Calculated properties

DFT (r2SCAN) gives the 99Ru Mössbauer spectrum of VWRuPt (Pmmm) a Ru isomer shift δ (vs. Ru metal) of -0.04 mm/s, an electric quadrupole interaction parameter eQV_zz for ruthenium of 0.09 mm/s, a main component Vzz of the EFG tensor at Ru of 1.16 ×10²¹ V/m² and an EFG asymmetry (Ru) of 0.81.
r2SCAN shifted to the HSE06 gap predicts that RuGaSr4O8 (Cmmm, #65) has a refractive index at 589 nm for light polarized along a of 2.28, a n (E ∥ b, λ = 589 nm) of 2.18 and a refractive index at 589 nm for light polarized along c of 2.27.
r2SCAN+rVV10 gives SrGeS2 (C2/m) an energy above the ground-state hull of 100 meV atom⁻¹, an E_coh per atom of 4.39 eV/atom and a density of 3.28 g cm⁻³.
DFT (r2SCAN) gives PdBaSi2 (Pmmn, #59) a n(Ba 5p) per atom summed over filled states of 6.0, a normalized first moment of the occupied Ba 5p projected density of states about EF of -13.60 eV, a n(Pd 4d) per atom summed over filled states of 9.3, a normalized first moment of the occupied Pd 4d projected density of states about EF of -4.13 eV, a n(Si 3p) per atom summed over filled states of 3.1 and a normalized first moment of the occupied Si 3p projected density of states about EF of -3.13 eV.